- Sr2HfSnO6 (P4/mmm, No. 123): GGA-PBEsol electron effective mass 0.32 m_0